Calculated properties

Crystal & Space group & System & Functional & Result \\
\hline
Cu1 Ni1 Ru1 Ta1 & Pmmm, orthorhombic & Sc substitutional on Ta, 1 in 8 & r2SCAN & cell length a 3.528 angstrom; cell length b 3.787 angstrom; length of lattice vector c 3.953 angstrom; doped-site bond distance d_avg, averaged over the 12 nearest neighbours 2.688 angstrom; relative change in mean atomic volume 0.218 % \\
stannite Cu2ZnSiTe4 & - & Hg substitutional on Cu, 10% Hg & r2SCAN & cell length a 6.035 angstrom; length of lattice vector c 11.97 angstrom; doped-site bond distance d_avg, averaged over the 4 nearest neighbours 2.805 angstrom; relative change in mean atomic volume 2.471 % \\